CaHF (F-43m, cubic)
functional: GGA-PBEsol
calculated direct gap E_g,dir: 4.952 eV

Li2CaSiO4 (I-42m, tetragonal)
functional: HSE06@PBE
calculated direct gap E_g,dir: 7.733 eV